{"formula": "pyrite-type MgO2", "case": "N on the O site (N_O)", "xc": "r2SCAN with HSE06 band edges", "zero phonon line (electron capture at charge 0) [eV]": 3.48, "relaxation energy (electron capture at charge 0) [eV]": 2.14, "mean phonon energy (electron capture at charge 0) [meV]": 69, "lower bound on the Huang Rhys factor (electron capture at charge 0)": 31.2, "classical barrier to nonradiative capture (electron capture at charge 0) [eV]": 0.21, "emission peak if radiative (electron capture at charge 0) [eV]": 1.33}
{"formula": "PtPbF6", "sg": "#166", "case": "(01-12)-oriented surface, F termination above 2 F, from the bulk band edges", "xc": "r²SCAN", "electron affinity [eV]": 6.01}
{"formula": "Cu2LaGe2", "sg": "#139", "case": "(103)-oriented surface, Cu termination above Ge", "xc": "r²SCAN", "surface energy [J/m²]": 1.01}
{"formula": "SrSi7P10", "sg": "#1", "case": "Li on the Sr site (Li_Sr)", "xc": "DD-RSH-CAM", "transition level above valence band (+1/0) [eV]": 0.29, "transition level below conduction band (+1/0) [eV]": 1.07, "transition level above valence band (0/-1) [eV]": 0.49, "transition level below conduction band (0/-1) [eV]": 0.87}
{"formula": "SrTiP2O8", "sg": "#15", "case": "neutral vacancy on the P sublattice (V_P), P-rich", "xc": "r²SCAN", "unrelaxed formation energy [eV]": 16.64, "change of net moment [μB]": 1}
{"formula": "tetragonal TiSrO3", "case": "vacancy on the O sublattice (V_O)", "xc": "HSE", "remark": "sensitive to the host's soft mode; the perfect host can distort, which the reference lacks; shallow levels aren't counted", "only stable charge [e]": 2}
{"formula": "Hf2Cd", "sg": "I4/mmm", "case": "(001) surface, ending in Cd over Hf and, on the other side, ending in Hf over Hf", "xc": "r²SCAN", "mean surface energy [J/m²]": 1.48, "mean tensile surface stress averaged over directions [N/m]": -0.2}
{"formula": "As2Se3", "sg": "#2", "case": "As-on-Se antisite (As_Se), site 2i at 0.23 0.38 0.24", "xc": "r2SCAN+rVV10 with HSE06 band edges", "zero phonon line (electron capture at charge 0) [eV]": 1.01, "relaxation energy (electron capture at charge 0) [eV]": 0.25, "mean phonon energy (electron capture at charge 0) [meV]": 14, "lower bound on the Huang Rhys factor (electron capture at charge 0)": 18.1, "classical barrier to nonradiative capture (electron capture at charge 0) [eV]": 0.56, "emission peak if radiative (electron capture at charge 0) [eV]": 0.75}
{"formula": "Al3Pd4MgLa2", "sg": "#115", "case": "(100)-oriented surface, LaMgPd2Al termination above LaPd2Al2", "xc": "r²SCAN", "work function [eV]": 3.69}
{"formula": "FeSr2BaO5", "sg": "#71", "xc": "r2SCAN+U", "magnetisation [T]": 0.35, "spin polarisation at Fermi level [%]": 100}
{"formula": "ordered AlSb0.125As0.875", "sg": "#216", "case": "vacancy on the As sublattice (V_As), site 24g at 0.5 0.25 0.25, in the growth that favours it most", "xc": "r2SCAN with HSE06 band edges", "formation energy with Fermi level at valence band top (charge +1) [eV]": 1.87, "formation energy with Fermi level at valence band top (charge 0) [eV]": 2.92, "formation energy with Fermi level at valence band top (charge -1) [eV]": 3.98}
{"formula": "InZn3Sr3", "sg": "#63", "case": "(010)-oriented surface, 2 Sr termination above Zn", "xc": "r²SCAN", "work function [eV]": 2.16}